Calculated properties

| Compound | System | Theory | Remark | Result |
|---|---|---|---|---|
| In-O bond breaking by H2O in the water-solvated InF2(H2O)-OIn(OH)2(H2O) cluster model of In2O3 | hydrolysis pathway, in pure water, 3 extra water molecules treated explicitly | ωB97M-V/C-PCM//B3LYP-D4 | this method missed its lab check; includes the metal's uptake of water; the metal may hold too few waters; forms with a further bridge, which can be much lower, were left out | ΔG of the reactant complex vs. separated reactants (25 °C) -99.8 kJ/mol; ΔG_TS relative to the free reactants for In–O bond scission at 25 °C -52.5 kJ/mol; Gibbs energy ΔG of the post-reactive complex relative to the reactants at infinite separation (25 °C) -72.6 kJ/mol |
| the aqueous cleavage of the Ge-Ge bond of GeH3-GeH3 (a cluster model of germanium) by acid hydrolysis with H3O⁺ | 3 further explicit waters, etchant at 1 mol/L, direct path with no adduct | r²SCAN-D4/SMD//B3LYP-D4 | this method missed its lab check | ΔG of the reactant complex vs. separated reactants (25 °C) 34.3 kJ/mol; Gibbs energy at 25 °C of the activated complex (forming Ge···O, breaking Ge···Ge, transfer of 2 H) minus that of the isolated reactants 179.4 kJ/mol; Gibbs energy ΔG of the post-reactive complex relative to the reactants at infinite separation (25 °C) 46.3 kJ/mol |
| aqueous cleavage of the Si-N bond of SiCl(OH)2-NHSiH3 (a cluster model of nitride with leftover Cl) by HF2⁻ | with 3 extra explicit water molecules and 1 M etchant, via an associative route | DLPNO-CCSD(T)/CBS//B3LYP-D4 plus ωB97M-V/SMD solvation | this method missed its lab check | ΔG of the reactant complex vs. separated reactants (25 °C) 8.0 kJ/mol; Gibbs energy of the addition intermediate at 25 °C measured from the isolated reactants -5.7 kJ/mol; G_rel(TS2) at 25 °C (Si–N bond rupture, isolated reactants = 0) 0.0 kJ/mol; Gibbs energy ΔG of the post-reactive complex relative to the reactants at infinite separation (25 °C) -57.3 kJ/mol |
| neutral hydrolysis of the Si–O bond in the Zr silicate model cluster SiF3-OZr(OH)3 in water | +3 explicit H2O, pure H2O, associative | LC-ωPBE-D3(BJ)/SMD//B3LYP-D4 | this method missed its lab check; includes the metal's uptake of water; the metal may hold too few waters; forms with a further bridge, which can be much lower, were left out | ΔG of the reactant complex vs. separated reactants (25 °C) -37.9 kJ/mol; ΔG at 25 °C from the separated reactants to the first transition state (Si–O bond formation with hydrogen transfer) -18.3 kJ/mol; ΔG(INT1, adduct) at 25 °C relative to separated reactants -48.8 kJ/mol; Gibbs energy ΔG at 25 °C of transition state 2 (2 hydrogen transfers) referenced to infinitely separated reactants -3.3 kJ/mol; Gibbs free energy of the second intermediate (adduct) relative to the separated reactants at 25 °C -33.5 kJ/mol; ΔG(isolated reactants → TS3) at 25 °C with the Si-O bond forming in TS3 -7.8 kJ/mol |
| attack by H2O2, with retention of its O–O bond, that ruptures the Y–O bond of an Y(OH)2(H2O)-OY(OH)2(H2O) cluster representing Y2O3 in aqueous medium | explicit solvation by 3 further H2O, 1 mol dm⁻³ etchant, mechanism in which the metal first coordinates the new ligand | LC-ωPBE-D3(BJ)/SMD//B3LYP-D4 | this method missed its lab check; includes the metal's uptake of water; the metal may hold too few waters; forms with a further bridge, which can be much lower, were left out | ΔG of the reactant complex vs. separated reactants (25 °C) -69.9 kJ/mol; Gibbs free energy of the first transition state (Y-O bond formation) relative to the separated reactants at 25 °C -39.1 kJ/mol; ΔG(INT) relative to isolated reactants (bond unbroken, new metal-bound group other than H₂O, T = 25 °C) -85.4 kJ/mol; G_rel(TS2) at 25 °C (Y–O bond rupture, isolated reactants = 0) -42.1 kJ/mol; Gibbs energy ΔG of the post-reactive complex relative to the reactants at infinite separation (25 °C) -60.5 kJ/mol |
| the aqueous cleavage of the In-P bond of In(OH)2(H2O)-PH2 (a cluster model of InP) by HF | 1 further explicit water, etchant at 1 mol/L, a path on which the metal first binds the new group | PBE0-D3(BJ)/SMD//B3LYP-D4 | this method missed its lab check; includes the metal's uptake of water; the metal may hold too few waters | ΔG of the reactant complex vs. separated reactants (25 °C) -13.1 kJ/mol; G(TS1) − G(separated reactants) for H transfer at 25 °C 60.6 kJ/mol; ΔG_rel of the first intermediate vs. separated reactants, bond still intact, metal without any new group except water, 25 °C 32.2 kJ/mol; ΔG_TS2 relative to the free reactants (In-F bond forming, T = 25 °C) 60.2 kJ/mol; G_rel of intermediate 2 after coordination of a new non-water ligand to the metal and before bond cleavage (25 °C, reference: separated reactants) 22.2 kJ/mol; Gibbs free energy change from the isolated reactants to transition state 3 (indium–phosphorus bond scission) at 25 °C 27.3 kJ/mol |
| aqueous In(OH)2(H2O)-OIn(OH)2(H2O) + HF reaction (In–O cleavage, In2O3 cluster model) | explicit solvation by 3 further H2O, 1 mol dm⁻³ etchant, mechanism in which the metal first coordinates the new ligand | ωB97M-V/SMD//B3LYP-D4 | this method missed its lab check; includes the metal's uptake of water; the metal may hold too few waters; forms with a further bridge, which can be much lower, were left out | ΔG of the reactant complex vs. separated reactants (25 °C) -75.3 kJ/mol; Gibbs free energy of the first transition state (In-F bond formation) relative to the separated reactants at 25 °C -44.8 kJ/mol; G_rel(TS2) at 25 °C (In–O bond rupture, isolated reactants = 0) -48.5 kJ/mol; Gibbs energy ΔG of the post-reactive complex relative to the reactants at infinite separation (25 °C) -57.6 kJ/mol |
| aqueous-phase Si–H scission of SiH(OH)2-H by HF | with 3 extra explicit water molecules and 1 M etchant, via an associative route | r²SCAN-D4/SMD//B3LYP-D4 | this method missed its lab check | ΔG of the reactant complex vs. separated reactants (25 °C) 12.5 kJ/mol; first transition-state Gibbs energy referenced to infinitely separated reactants (silicon–fluorine bond formation and 2 hydrogen transfers, 25 °C) 42.7 kJ/mol; Gibbs energy of the addition intermediate at 25 °C measured from the isolated reactants 37.6 kJ/mol; ΔG‡ of TS2 (Si–H scission with H transfer, 25 °C) measured from the separated reactants 45.9 kJ/mol; Gibbs energy ΔG of the post-reactive complex relative to the reactants at infinite separation (25 °C) -99.0 kJ/mol |
| Ti–O bond cleavage by H3PO4 in the titanium silicate cluster model TiF3-OSi(OH)3 in aqueous solution | explicit solvation by 3 further H2O, 1 mol dm⁻³ etchant, mechanism in which the metal first coordinates the new ligand | ωB97M-V/C-PCM//B3LYP-D4 | this method missed its lab check; includes the metal's uptake of water; the metal may hold too few waters; forms with a further bridge, which can be much lower, were left out | ΔG of the reactant complex vs. separated reactants (25 °C) -52.8 kJ/mol; Gibbs free energy of the first transition state (Ti-O bond formation) relative to the separated reactants at 25 °C -22.0 kJ/mol; Gibbs free energy at 25 °C of intermediate Int1 (after the metal binds a new ligand other than water, before bond cleavage) referenced to the infinitely separated reactants -68.7 kJ/mol; free energy of the hydrogen-transfer transition state TS2 with respect to the isolated reactants at 25 °C -41.6 kJ/mol; G_rel of intermediate 2 after coordination of a new non-water ligand to the metal and before bond cleavage (25 °C, reference: separated reactants) -48.2 kJ/mol; Gibbs free energy change from the isolated reactants to transition state 3 (titanium–oxygen bond scission) at 25 °C -10.7 kJ/mol |
| the aqueous cleavage of the Si-Si bond of SiH2-Si on an edge of a ten-atom cage cut from silicon and capped with H, as on a (100) face (a cluster model of silicon) by F⁻ with NH4⁺ | 3 further explicit waters, etchant at 1 mol/L, its parts already together, associative path | LC-ωPBE-D3(BJ)/SMD//B3LYP-D4 | this method missed its lab check | ΔG of the reactant complex vs. separated reactants (25 °C) 24.5 kJ/mol; Gibbs free energy of the first transition state (Si-F bond formation) relative to the separated reactants at 25 °C 60.6 kJ/mol; ΔG(INT1, adduct) at 25 °C relative to separated reactants 57.0 kJ/mol; Gibbs free energy ΔG at 25 °C of the second transition state, in which the Si–Si bond breaks, referenced to infinitely separated reactants 119.7 kJ/mol; Gibbs free energy change at 25 °C from the separated reactants to the second intermediate, with the bond broken and a new group bonded to the central atom 97.9 kJ/mol; Gibbs free energy change from the separate reactants to transition state 3 (forming the Si–O bond and transferring H) at 25 °C 116.2 kJ/mol |
| aqueous cleavage of the Si-O bond of Si-OH at a corner of the cube Si8O12, whose other corners bear H (a cluster model of SiO2) by HF2⁻ | with 3 extra explicit water molecules and 1 M etchant, via an associative route | r²SCAN-D4/SMD//B3LYP-D4 | this method missed its lab check | ΔG of the reactant complex vs. separated reactants (25 °C) 16.7 kJ/mol; Gibbs free energy of the first transition state (Si-F bond formation) relative to the separated reactants at 25 °C 48.6 kJ/mol; ΔG(INT1, adduct) at 25 °C relative to separated reactants 30.9 kJ/mol; Gibbs energy ΔG at 25 °C of transition state 2 (2 hydrogen transfers) referenced to infinitely separated reactants 44.5 kJ/mol; Gibbs free energy of the second intermediate (adduct) relative to the separated reactants at 25 °C 39.6 kJ/mol; Gibbs free energy change from the isolated reactants to transition state 3 (silicon–oxygen bond scission) at 25 °C 51.9 kJ/mol |
| wet chemical oxidation of the Si-Ge bond in SiGe (cluster model SiF3-Ge(SiH3)3) by HO2⁻ in water | 3 additional explicit water molecules, 1 M etchant, stepwise oxidation | ωB97M-V/C-PCM//B3LYP-D4 | this method missed its lab check | ΔG of the reactant complex vs. separated reactants (25 °C) 18.1 kJ/mol; Gibbs energy of the addition intermediate at 25 °C measured from the isolated reactants -64.8 kJ/mol; Gibbs free energy of TS2 (Ge–O bond formation, Si–Ge and O–O bond cleavage, H transfer) relative to the separated reactants at 25 °C -29.0 kJ/mol; Gibbs energy ΔG of the post-reactive complex relative to the reactants at infinite separation (25 °C) -512.0 kJ/mol |
| In-N bond oxidation in an aqueous medium with Br2 as the oxidizing agent (InN represented by an InCl2(H2O)-NH2 cluster) | 3 additional explicit water molecules, 1 M etchant, stepwise oxidation | ωB97M-V/C-PCM//B3LYP-D4 | this method missed its lab check; includes the metal's uptake of water; the metal may hold too few waters | ΔG of the reactant complex vs. separated reactants (25 °C) -6.9 kJ/mol; ΔG_rel of the first intermediate vs. separated reactants, bond still intact, metal without any new group except water, 25 °C -16.8 kJ/mol; ΔG_rel of the 2nd intermediate vs. free reactants (intact bond, cleaved oxidant, only water or nothing newly bound to the metal), 25 °C -36.5 kJ/mol; ΔG(isolated reactants → TS3) at 25 °C with the In-Br bond forming in TS3 -7.8 kJ/mol; Gibbs energy of the third intermediate relative to the separated reactants (with the bond whole and a new group other than water on the metal after the oxidant has split, 25 °C) -51.8 kJ/mol; fourth transition-state free energy with respect to infinitely separated reactants (indium–nitrogen bond cleavage, 25 °C) -14.5 kJ/mol |
| aqueous Sn(OH)F2-OSn(OH)3 + HCl reaction (Sn–O cleavage, SnO2 cluster model) | 3 additional explicit water molecules, 1 M preassociated etchant, incoming ligand binds to the metal first | r²SCAN-D4/SMD//B3LYP-D4 | this method missed its lab check; includes the metal's uptake of water; the metal may hold too few waters; forms with a further bridge, which can be much lower, were left out | ΔG of the reactant complex vs. separated reactants (25 °C) -124.0 kJ/mol; Gibbs free energy of the first transition state (Sn-Cl bond formation) relative to the separated reactants at 25 °C -101.9 kJ/mol; ΔG(INT) relative to isolated reactants (bond unbroken, new metal-bound group other than H₂O, T = 25 °C) -184.4 kJ/mol; G_rel(TS2) at 25 °C (Sn–O bond rupture, isolated reactants = 0) -125.6 kJ/mol; Gibbs energy ΔG of the post-reactive complex relative to the reactants at infinite separation (25 °C) -149.7 kJ/mol |
| cleavage of the Si–N bond of the silicon nitride cluster model SiF3-NHSiH3 by HF in aqueous solution | with 2 extra explicit water molecules and 1 M etchant, via an associative route | r²SCAN-D4/SMD//B3LYP-D4 | this method missed its lab check | ΔG of the reactant complex vs. separated reactants (25 °C) 22.9 kJ/mol; ΔG at 25 °C from the separated reactants to the first transition state (Si–F bond formation with hydrogen transfer) 22.7 kJ/mol; ΔG(INT1, adduct) at 25 °C relative to separated reactants 3.4 kJ/mol; Gibbs free energy of the second intermediate (adduct) relative to the separated reactants at 25 °C -27.5 kJ/mol; ΔG(isolated reactants → TS3) at 25 °C with the Si-O bond forming in TS3 -18.4 kJ/mol; Gibbs energy ΔG at 25 °C of the third intermediate (an adduct) referenced to infinitely separated reactants -54.0 kJ/mol |
| hydrolysis of the Si–H bond of SiH2(OH)-H in water | +3 explicit H2O, pure H2O, associative | ωB97M-V/SMD//B3LYP-D4 | this method missed its lab check | ΔG of the reactant complex vs. separated reactants (25 °C) 11.8 kJ/mol; Gibbs energy of the addition intermediate at 25 °C measured from the isolated reactants 94.8 kJ/mol; ΔG‡ of TS2 (Si–H scission with H transfer, 25 °C) measured from the separated reactants 108.4 kJ/mol; Gibbs energy ΔG of the post-reactive complex relative to the reactants at infinite separation (25 °C) -73.5 kJ/mol |